| crystal | system | method | remark | result |
|---|---|---|---|---|
| V_Si near the SiO2/4H-SiC(1-100) interface | 2.8 Å into the 4H-SiC from interface 1, at a site bonded to 4 C | TASK | one site in one model; a metastable level in HSE06; the defect moves or rebonds away from this site; the same calculation in HSE06 missed its lab check | thermodynamic transition level ε(+1/0) relative to the 4H-SiC valence band maximum 1.88 eV; thermodynamic transition level ε(0/-1) relative to the 4H-SiC valence band maximum 0.85 eV |
| near-interfacial C_i defect in the Al2O3-on-4H-SiC(0001) structure | 4.0 Å into the amorphous Al2O3 from interface 2, the C face, (000-1), of 4H-SiC against Al2O3, bonded to 1 Al + 2 O at charge +2, bonded to 5 Al at charge -4 | TASK | one site in one model; one charge is only metastable; includes a wider rearrangement of the stack; not converged with the cell's size; the same calculation in HSE06 missed its lab check | thermodynamic transition level ε(+1/0) relative to the 4H-SiC valence band maximum -0.37 eV |